First-principles data

RPBE gives Rh segregant at the Σ3 (112)[1-10] STGB in bcc Mo (one segregated atom for every 0.73 nm² of boundary) (remark: only its sign in r2SCAN was checked against measurements) a Rice-Wang change in the work of separation per solute atom (negative if embrittling) (solute at its most stable site on either fracture surface) of -0.55 eV.
PBEsol predicts that Ti_Al at the CSL interface between NiAl(110) and wurtzite AlN(000-1) with N termination of the AlN (one solute per 0.93 nm² of interface, lattice-matched at 8:11 surface cells with a 12.4° twist, mismatch strain of 3.7% and -2.7% taken up by AlN) (remark: the same calculation in r2SCAN missed its lab check; an idealized interface, with no sites tried inside the AlN; the conductor would break within itself first) has a Rice-Wang change in the work of separation per solute atom (negative if embrittling) (solute on the NiAl fracture surface) of 0.45 eV.
RPBE predicts that Cu replacing Al at the coincidence heterointerface of NiAl(110) and the Si-terminated (111) face of 3C-SiC (one solute per 1.16 nm² of interface, lattice-matched at 10:14 surface cells with a 10.9° twist, mismatch strain of 1.4% and -0.6% taken up by SiC) (remark: the same calculation in r2SCAN missed its lab check; an idealized interface, with no sites tried inside the SiC) has a Rice-Wang change in the work of separation per solute atom (negative if embrittling) (solute on the NiAl fracture surface) of 0.35 eV.
r2SCAN gives interfacial V in Mo(110)/bcc Ta(110) matched in a coincidence cell (one impurity atom per 0.63 nm², near-coincidence match of 9:8 surface cells, in-plane rotation 19.5°, misfit accommodated by straining the tantalum 1.1% and 1.1%) (remark: this method missed its lab check; an idealized interface, with no sites tried inside the Ta; an atom of the conductor has entered the other material) a Rice-Wang change in the work of separation per solute atom (negative if embrittling) (solute on the Mo fracture surface) of -0.05 eV and a change in the work of separation per area (solute on the Mo fracture surface) of -0.01 J/m².
r2SCAN predicts that Ti at the Ir(111)/3C-SiC(111) coincidence interface with Si-terminated SiC (one solute per 0.77 nm² of interface, lattice-matched at 4:3 surface cells with a 30° twist, mismatch strain of 1.9% and 1.9% taken up by SiC) (remark: this method missed its lab check; an idealized interface, with no sites tried inside the SiC; the conductor would break within itself first) has a Rice-Wang change in the work of separation per solute atom (negative if embrittling) (solute on the Ir fracture surface) of -0.33 eV and a change in the work of separation per area (solute on the Ir fracture surface) of -0.07 J/m².
RPBE gives interstitial H at the coincidence interface of Si-terminated CoSi2(111) with β-Si3N4(0001) (one solute per 0.49 nm² of interface, lattice-matched at 4:1 surface cells with a 0° twist, mismatch strain of -1.2% and -1.2% taken up by Si3N4) (remark: the same calculation in r2SCAN missed its lab check; an idealized interface, with no sites tried inside the Si3N4; depends on the coverage, as the cell is narrow; the fracture surfaces are metastable; holds only for this coverage, as the guest rebuilds the face; includes a transfer of charge that parted faces wouldn't have) a Rice-Wang change in the work of separation per solute atom (negative if embrittling) (solute on the Si3N4 fracture surface) of -0.74 eV.
PBEsol predicts that tantalum impurity at the CSL Σ9 (114)[1-10] symmetric tilt boundary in fcc copper (one segregated atom for every 1.08 nm² of boundary) (remark: only its sign in r2SCAN was checked against measurements) has a Rice-Wang change in the work of separation per solute atom (negative if embrittling) (solute at its most stable site on either fracture surface) of 0.40 eV.
PBEsol gives Ti in place of Hf at the (110) twin boundary in m-HfO2 (charge state 0, single solute atom in a 1.15 nm² boundary cell) (remark: not checked against measurements; the cut leaves faces that lie above the crystal's plain ones) a Rice-Wang change in the work of separation per solute atom (negative if embrittling) (solute left where the cleavage finds it) of -0.30 eV.
r2SCAN predicts that Ti on the Mo site at the coincidence interface between tetragonal MoSi2(110) and Ta-terminated TaN(0001) in the WC structure (one solute per 0.71 nm² of interface, lattice-matched at 4:9 surface cells with a 0.1° twist, mismatch strain of 2.8% and 2.5% taken up by TaN) (remark: this method missed its lab check; an idealized interface, with no sites tried inside the TaN; the host has moments that may be an artifact; the conductor would break within itself first) has a Rice-Wang change in the work of separation per solute atom (negative if embrittling) (solute on the MoSi2 fracture surface) of -0.44 eV and a change in the work of separation per area (solute on the MoSi2 fracture surface) of -0.10 J/m².
RPBE predicts that Cl on the N sublattice at the Σ5 symmetric tilt grain boundary with (210) boundary plane and [001] tilt axis in rock-salt TiN (one segregated atom for every 0.80 nm² of boundary) (remark: not checked against measurements) has a Rice-Wang change in the work of separation per solute atom (negative if embrittling) (solute left where the cleavage finds it) of -1.55 eV.
RPBE gives Ar at the Cu(111)/TiN(111) coincidence interface with N-terminated TiN (one solute per 0.66 nm² of interface, lattice-matched at 4:3 surface cells with a 30° twist, mismatch strain of -2.4% and -2.4% taken up by TiN) (remark: the same calculation in r2SCAN missed its lab check; an idealized interface, with no sites tried inside the TiN) a Rice-Wang change in the work of separation per solute atom (negative if embrittling) (solute on the Cu fracture surface) of -4.87 eV.
r²SCAN+rVV10 gives the Ti→Ni substitution at the coincident-site-lattice interface of C54 TiSi2(001) and two-layer graphene (area per solute 0.59 nm², surface cells matched 1:4, θ = 0.1°, ε_graphene = -2.8% and -3.4%, a < b < c convention) (remark: the same calculation in r2SCAN missed its lab check; an idealized interface, with no sites tried inside the graphene; the fracture surfaces are metastable) a Rice-Wang change in the work of separation per solute atom (negative if embrittling) (solute on the TiSi2 fracture surface) of -0.69 eV and a change in the work of separation per area (solute on the TiSi2 fracture surface) of -0.19 J/m².
RPBE gives Cl at the Au Σ11 (113) symmetric tilt GB with [1-10] tilt axis (fcc) (one segregated atom for every 0.71 nm² of boundary) (remark: only its sign in r2SCAN was checked against measurements) a Rice-Wang change in the work of separation per solute atom (negative if embrittling) (solute at its most stable site on either fracture surface) of -2.11 eV.
PBEsol predicts that Ta substituting for Al at the Σ9 (221)[1-10] symmetric tilt grain boundary in CsCl-type NiAl (one segregated atom for every 0.74 nm² of boundary) (remark: not checked against measurements; the cut leaves faces that lie above the crystal's plain ones) has a Rice-Wang change in the work of separation per solute atom (negative if embrittling) (solute at its most stable site on either fracture surface) of 0.09 eV.
RPBE predicts that interstitial oxygen at the coincidence interface of MoSi2(110) (tetragonal) with Ru(0001) (one impurity atom per 1.24 nm², near-coincidence match of 7:19 surface cells, in-plane rotation 4.2°, misfit accommodated by straining the ruthenium 1.6% and 1.3%) (remark: the same calculation in r2SCAN missed its lab check; an idealized interface, with no sites tried inside the Ru; the conductor would break within itself first) has a Rice-Wang change in the work of separation per solute atom (negative if embrittling) (solute on the MoSi2 fracture surface) of -2.92 eV.
r2SCAN predicts that interstitial F at the coincidence interface of Pnma NiSi(010) with Ta-terminated WC-type TaN(0001) (one solute per 1.42 nm² of interface, lattice-matched at 5:19 surface cells with a 7.4° twist, mismatch strain of 3.5% and -3% taken up by TaN) (remark: this method missed its lab check; an idealized interface, with no sites tried inside the TaN; the host has moments that may be an artifact; the conductor would break within itself first) has a Rice-Wang change in the work of separation per solute atom (negative if embrittling) (solute on the NiSi fracture surface) of -2.40 eV and a change in the work of separation per area (solute on the NiSi fracture surface) of -0.27 J/m².
RPBE predicts that interstitial C at the coincidence interface of Al-terminated θ-CuAl2(001) with N-terminated WC-type TaN(0001) (one solute atom per 1.08 nm², matched at 3:15 surface cells, rotated by 15°, TaN strained by 0.1% and -3.7%) (remark: the same calculation in r2SCAN missed its lab check; an idealized interface, with no sites tried inside the TaN; the fracture surfaces are metastable; the conductor would break within itself first) has a Rice-Wang change in the work of separation per solute atom (negative if embrittling) (solute on the TaN fracture surface) of 0.45 eV.
r2SCAN predicts that Sn at the Σ9 (114)[1-10] symmetric tilt grain boundary in fcc Ir (one solute atom per 1.25 nm²) (remark: only its sign was checked against measurements; the parted cell's thin grains changed as it relaxed) has a Rice-Wang change in the work of separation per solute atom (negative if embrittling) (solute left where the cleavage finds it) of -1.38 eV and a change in the work of separation per area (solute left where the cleavage finds it) of -0.18 J/m².
r2SCAN gives fcc Rh symmetric tilt Σ5 (310)/[001] GB with Zr solute (one segregated atom for every 0.91 nm² of boundary) (remark: only its sign was checked against measurements) a Rice-Wang change in the work of separation per solute atom (negative if embrittling) (solute left where the cleavage finds it) of 0.50 eV and a change in the work of separation per area (solute left where the cleavage finds it) of 0.09 J/m².
RPBE+D4 gives interstitial F at the coincidence interface of NiAl(110) with two sheets of graphene (one solute atom per 1.04 nm², matched at 9:20 surface cells, rotated by 30°, graphene strained by 0.8% and -1.2%) (remark: the same calculation in r2SCAN missed its lab check; an idealized interface, with no sites tried inside the graphene) a Rice-Wang change in the work of separation per solute atom (negative if embrittling) (solute on the NiAl fracture surface) of -0.42 eV.
PBEsol gives Bi at the coincidence interface of Mo(110) with Ru(0001) (one solute atom per 1.05 nm², matched at 15:16 surface cells, rotated by 24.7°, Ru strained by 3% and 0.9%) (remark: the same calculation in r2SCAN missed its lab check; an idealized interface, with no sites tried inside the Ru) a Rice-Wang change in the work of separation per solute atom (negative if embrittling) (solute on the Ru fracture surface) of -3.15 eV.
PBEsol gives P at the coincidence interface of Ru(0001) with N-terminated wurtzite AlN(000-1) (one solute atom per 0.76 nm², matched at 4:3 surface cells, rotated by 30°, AlN strained by 0.5% and 0.5%) (remark: the same calculation in r2SCAN missed its lab check; an idealized interface, with no sites tried inside the AlN) a Rice-Wang change in the work of separation per solute atom (negative if embrittling) (solute on the Ru fracture surface) of -0.77 eV.
r2SCAN predicts that Si substituting for Al at the coincidence interface of Al3Sc(111) with Si-terminated 3C-SiC(111) (one solute atom per 1.16 nm², matched at 4:13 surface cells, rotated by 13.9°, SiC strained by 4.1% and 4.1%) (remark: this method missed its lab check; an idealized interface, with no sites tried inside the SiC; the conductor would break within itself first; includes a transfer of charge that parted faces wouldn't have) has a Rice-Wang change in the work of separation per solute atom (negative if embrittling) (solute on the SiC fracture surface) of 0.59 eV and a change in the work of separation per area (solute on the SiC fracture surface) of 0.08 J/m².
RPBE predicts that Mo-for-Al substitution at the Σ5 (210)[001] symmetric tilt grain boundary in RuAl of CsCl type (one segregated atom for every 1.19 nm² of boundary) (remark: not checked against measurements) has a Rice-Wang change in the work of separation per solute atom (negative if embrittling) (solute at its most stable site on either fracture surface) of 0.19 eV.
PBEsol predicts that Zn at the Cu(111)/C-terminated 3C-SiC(-1-1-1) coincidence interface (one solute per 0.72 nm² of interface, lattice-matched at 13:9 surface cells with a 13.9° twist, mismatch strain of -1.4% and -1.4% taken up by SiC) (remark: the same calculation in r2SCAN missed its lab check; an idealized interface, with no sites tried inside the SiC) has a Rice-Wang change in the work of separation per solute atom (negative if embrittling) (solute on the Cu fracture surface) of -0.18 eV.
RPBE predicts that P-segregated Mo(110)/wz-AlN(000-1) coincidence interface, N-terminated (one solute per 0.84 nm² of interface, lattice-matched at 6:5 surface cells with a 19.5° twist, mismatch strain of 1.4% and -0.6% taken up by AlN) (remark: the same calculation in r2SCAN missed its lab check; an idealized interface, with no sites tried inside the AlN; includes a transfer of charge that parted faces wouldn't have) has a Rice-Wang change in the work of separation per solute atom (negative if embrittling) (solute on the AlN fracture surface) of -1.81 eV.
r2SCAN gives the Σ3 (111)[1-10] symmetric tilt CSL boundary in CsCl-type IrAl with Ir substituted by Co (one segregated atom for every 0.62 nm² of boundary) (remark: not checked against measurements; the fracture surfaces are metastable) a Rice-Wang change in the work of separation per solute atom (negative if embrittling) (solute at its most stable site on either fracture surface) of -0.47 eV, a change in the work of separation per area (solute at its most stable site on either fracture surface) of -0.12 J/m² and a free-surface segregation energy from a substitutional site in bulk IrAl (negative if bound) (solute at its most stable site on either fracture surface) of -0.12 eV.
r2SCAN gives interfacial Ru at coincident Mo(110)/Ti(0001) (one impurity atom per 1.05 nm², near-coincidence match of 15:14 surface cells, in-plane rotation 0.4°, misfit accommodated by straining the titanium 1.4% and -0.6%) (remark: this method missed its lab check; an idealized interface, with no sites tried inside the Ti; the partner has distorted; may depend strongly on the coverage; a lower, rearranged form isn't counted; the host has moments that may be an artifact) a Rice-Wang change in the work of separation per solute atom (negative if embrittling) (solute on the Mo fracture surface) of 1.90 eV and a change in the work of separation per area (solute on the Mo fracture surface) of 0.29 J/m².
r2SCAN gives zinc at the coincidence-lattice interface of copper (111) with the oxygen-terminated (0001) face of α-quartz SiO2 (one solute per 0.66 nm² of interface, lattice-matched at 4:1 surface cells with a 0° twist, mismatch strain of 2.8% and 2.8% taken up by SiO2) (remark: this method missed its lab check; an idealized interface, with no sites tried inside the SiO2; the conductor would break within itself first; the bare oxygen-rich face may have a lower form) a Rice-Wang change in the work of separation per solute atom (negative if embrittling) (solute on the Cu fracture surface) of 0.04 eV and a change in the work of separation per area (solute on the Cu fracture surface) of 0.01 J/m².
PBEsol gives Sn on the Al site at the (112)[1-10] symmetric tilt grain boundary in θ-CuAl2 (one segregated atom for every 0.83 nm² of boundary) (remark: not checked against measurements; the fracture surfaces are metastable) a Rice-Wang change in the work of separation per solute atom (negative if embrittling) (solute at its most stable site on either fracture surface) of -1.08 eV.
RPBE gives tin at the coincidence-lattice interface of iridium (111) with the oxygen-terminated (0001) face of α-quartz SiO2 (one solute per 0.83 nm² of interface, lattice-matched at 13:4 surface cells with a 13.9° twist, mismatch strain of -0.4% and -0.4% taken up by SiO2) (remark: the same calculation in r2SCAN missed its lab check; an idealized interface, with no sites tried inside the SiO2; the partner has distorted; the fracture surfaces are metastable; the bare oxygen-rich face may have a lower form) a Rice-Wang change in the work of separation per solute atom (negative if embrittling) (solute on the Ir fracture surface) of -0.06 eV.
PBEsol gives Ni substituting for Sc at the Σ5 (310)[001] symmetric tilt grain boundary in L12 Al3Sc (one solute atom per 1.06 nm²) (remark: not checked against measurements) a Rice-Wang change in the work of separation per solute atom (negative if embrittling) (solute left where the cleavage finds it) of 0.85 eV.